DFT results

compound; case; method; remark; QCC C_Q for In-115 [MHz]; asymmetry parameter of the nuclear quadrupole interaction
a-InGaZnO (In:Ga:Zn = 2:1:1); "In atom (neighbours O at 2.09, 2.12, 2.21 and 2.23 Å; H at 1.74 Å; nearest metal Zn at 3.28 Å; 1.74 Å from the defect) at interstitial H (charge -1; as H on metal; nearest metals In at 1.7 Å, Zn at 2.3 Å, Ga at 3.0 Å, In at 3.4 Å and In at 3.4 Å)"; LAK on r2SCAN geometries; "such values missed their lab check, which had only other elements; a learned potential made the glass; usually not the lowest form at this charge"; -333; 0.64